Within RPBE, Sn3WO8 (space group Immm) (remark: doubtful: it includes the strain energy of another functional's geometry) is found to have an energy of mixing from SnO2 and WO2 in the P42/mnm structure of 14.70 meV/atom.